DFT results

According to HSE06+D3(BJ), Ta(Ag) in monoclinic AgNCO [P21/m] (1 in every 8 substituted) has a calculated HOMO-LUMO energy gap ΔE_HL of 1.094 eV, a total spin moment per cell of 2 μ_B and a highest spin magnetic moment among all atomic sites of 0.767 μ_B.